Calculated properties

Formula  Case  Method  d(Hf–OH2) [Å]
neutral complex [Hf(C2H4NO2)2(OH)2(H2O)] in water  pentagonal bipyramidal, singlet, ligand bound by 2 amine N and 2 carboxyl O; ligand, in any protonation state: glycinate  B3LYP-D4/C-PCM with no outer waters  2.319